r2SCAN meta-GGA gives a Si dangling bond (backed by three C) with B in place of the Si near the interface of nitrided SiO2 on the polar faces of 4H-SiC (d = 0.7 Å into 4H-SiC, interface 1, 4H-SiC (0001) (Si face)/nitrided SiO₂) (remark: one site in one model; shallow levels aren't counted) a thermodynamically stable charge state over the entire 4H-SiC band gap of 0.00 e.

ωB97M-V/C-PCM//B3LYP-D4 gives the Si-Si bond of SiH₂-Si on an edge of an H-terminated ten-atom silicon cluster (a (100) surface model), oxidized by H₂O₂ in the presence of NH₃ in water (extra explicit H2O: 3, etchant: 1 M and preassociated, oxidation: multistep) (remark: this method missed its lab check) a free energy of the pre-reaction complex with respect to the isolated reactants at 25 °C of 35.5 kJ/mol, a first transition-state free energy referenced to the reactants at infinite separation (silicon–oxygen bond formation, 25 °C) of 62.1 kJ/mol, a ΔG(INT) vs. separated reactants (adduct, 25 °C) of 50.4 kJ/mol, a ΔG(TS2) vs. separated reactants (Si–O formation, Si–Si and O–O scission, H transfer, 25 °C) of 89.5 kJ/mol and a product-complex free energy at 25 °C, referenced to the free reactants of -426.7 kJ/mol.